DFT-r2SCAN run on Hf5Si3N in P6_3/mcm, hexagonal finished: formation energy = -1.10 eV/atom
DFT-PBE run on ZrTiSi in P-62m, hexagonal finished: formation energy = -0.81 eV/atom
DFT-PBE run on Na2Yb7As6 in R-3, rhombohedral finished: formation energy = -1.01 eV/atom
r²SCAN+rVV10 run on NbSeBr in P21/m finished: formation energy = -1.07 eV/atom
DFT-PBEsol run on CaMnCr2O6 in Amm2 finished: formation energy = -2.21 eV/atom
r²SCAN+rVV10 run on RbKAu2Te2 in Pmma, orthorhombic finished: formation energy = -0.74 eV/atom
DFT-r2SCAN run on GeTeSe in I212121 finished: formation energy = -0.17 eV/atom
DFT-PBE run on Sc3W15Au2 in P4/mmm, tetragonal finished: formation energy = -0.13 eV/atom
DFT-r2SCAN run on neodymium disilicate in C2/m, monoclinic finished: formation energy = -3.41 eV/atom
r²SCAN+U run on CsFe3F10 in P4/mmm, tetragonal finished: formation energy = -2.72 eV/atom
DFT-HSE06 run on Hg2PtF6 in R-3, rhombohedral finished: formation energy = -1.40 eV/atom
r²SCAN+rVV10 run on AgBaSeF in P4/nmm, tetragonal finished: formation energy = -2.30 eV/atom
r²SCAN+U run on FeNbV2O8 in P2, monoclinic finished: formation energy = -2.43 eV/atom
r²SCAN+U run on CsVO2 in Pnma finished: formation energy = -2.13 eV/atom
DFT-PBE run on cadmium sulfide in R3m, rhombohedral finished: formation energy = -0.47 eV/atom [lab value: CdS (ZnS type): formation enthalpy -162 kJ/mol, or -0.84 eV/atom]
r²SCAN+rVV10 run on zinc-blende InAs in F-43m finished: formation energy = -0.36 eV/atom [lab value: formation enthalpy -58.6 kJ/mol (298 K)]